Simulation summary

Compound, Case, Theory, Remark, "Log10 of the net rate per site in s⁻¹, ignoring competing reactions (150 °C)", "Log10 of the net rate per site in s⁻¹, ignoring competing reactions (250 °C)", "Log10 of the net rate per site in s⁻¹, ignoring competing reactions (350 °C)", "Log10 of the net rate per site in s⁻¹, ignoring competing reactions (450 °C)"
α-cristobalite SiO2(101) surface with 4.9 Si-H groups per nm², "reaction MoOCl4 → MoOCl4* (with its Mo=O added across a bond of the surface's Si, which opens), 1.63 nm² periodic slab, gas held at 10 Pa", transition-state theory on ωB97M-V//r2SCAN+rVV10, "r2SCAN+rVV10 missed its lab check on sticking probabilities; the product can fall back, so it assumes a further step that takes 1 s; with estimated vibrations", -24.2, -22.2, -20.9, -19.9